Computed values

Formula, Space group, Case, Functional, Remark, Result, experimental value
SnTi₂SrO₆, P4/mmm, -, DFT (r2SCAN), -, unit-cell parameter a 3.916 Å; length of lattice vector c 7.839 Å; ρ 5.499 g/cc; mean distance to the closest neighbouring atom 2.119 Å; shortest Sn–neighbor distance in the first coordination shell 2.769 Å; maximum first-shell bond length around tin 2.787 Å, -
NbAg₂NaS₄, I-42m, -, RPBE, -, electron band mass 0.45 m₀, -
Sc5Co2In4, Pbam, -, DFT-PBE, -, formation energy per atom -0.46 eV atom⁻¹, -
tetragonal TiBaO₃, -, -, DFT-PBEsol, -, total-energy difference E − E_Amm2 1.00 meV atom⁻¹, -
SnMoSe₄, -, two-dimensional crystal, HSE03, doubtful: this k-mesh is coarse for a metal, work function 5.32 eV, -
Sc2Pd3Al3, P-4m2, -, DFT-PBEsol, -, DOS within ~0.2 eV of E_F 0.731 states/eV per atom, -
ringwoodite (Mg₂SiO₄), -, -, DFT (r2SCAN), -, calculated direct band gap 5.987 eV, "Mg2SiO4 (forsterite, Pnma): band gap 8.7 eV (300 K, normal-incidence specular reflectance)"
InAuPdSn, P3m1, -, MACE-MPA-0 (machine-learned potential), -, V/N 22.0 Å3/atom, -
BaZnOS, Cmcm, -, DFT-PBEsol, -, formation energy per atom -1.87 eV atom⁻¹, -
VTiNb₂S₈, Cm, -, AM05, -, magnetization M 0.05 μB per atom, -
IrRuO₄, P2₁/c, -, SCAN, -, calculated bandgap energy 0.00 eV, -
Cr₂MnO₅, Cmcm, -, PBE+U, -, unit-cell parameter a 3.912 Å; b lattice parameter 9.667 Å; length of lattice vector c 9.607 Å, -